Computed values

## FeB-type zirconium monogermanide
DFT-PBEsol results
density of states within about 0.2 eV of the Fermi level: 0.238 states/eV per atom